With LDA, we obtain for orthorhombic PtGe3Ni2Si3 [Amm2] a DOS within ~0.2 eV of EF of 0.397 states/eV per atom.
Calculations on hexagonal U2NiHgSn2 [P-6m2] with AM05 yield a DOS within ~0.2 eV of EF of 1.604 states/eV per atom, a spin polarization near the Fermi level of 33.10 % and a largest on-site spin moment of 2.108 μ_B.
Calculations on tetragonal LuInSn2 [P4/nmm] (+3% [110]/[001] shear strain) with HSEsol yield a DOS within ~0.2 eV of EF of 0.366 states/eV per atom, a strain energy per atom of 2.032 meV atom⁻¹ and a tangential stress of 0.923 GPa.
With PBEsol, we obtain for rhombohedral AuSbO2 [R-3m] a DOS within ~0.2 eV of EF of 0.838 states/eV per atom and a ⟨vF⟩ of 3.576 10⁵ m/s.
Calculations on tetragonal YFe2GeP [I4mm] (uniaxial strain ε = +2.4% along [110]) with v2-sregTM yield a DOS within ~0.2 eV of EF of 0.521 states/eV per atom.
Calculations on hexagonal Ti5Nb [P6/mmm] with MS0 yield a DOS within ~0.2 eV of EF of 1.053 states/eV per atom.
Calculations on ZrCo2Sb2 [P-3m1] (at 6 GPa) with LAK yield a DOS within ~0.2 eV of EF of 0.623 states/eV per atom.
With LAK, we obtain for trigonal Pt2Al3 [P-3m1] a DOS within ~0.2 eV of EF of 0.162 states/eV per atom.
With N12, we obtain for monoclinic divanadium trioxide (V2O3) [C2/m] a DOS within ~0.2 eV of EF of 0.694 states/eV per atom.
Calculations on V3Mo3Si2 [R32] with LDA yield a DOS within ~0.2 eV of EF of 0.427 states/eV per atom.
Calculations on orthorhombic La4AsPTe2 [Pmm2] ((001) in-plane biaxial strain of -1%) with HSE06 yield a DOS within ~0.2 eV of EF of 0.274 states/eV per atom, a strain energy per atom of 2.492 meV atom⁻¹ and an average in-plane normal stress (+ tensile, − compressive) of -1.288 GPa.
Calculations on monoclinic Nb2BiS6 [C2/m] ((001) in-plane biaxial strain of -1%) with HSE06 yield a DOS within ~0.2 eV of EF of 0.100 states/eV per atom.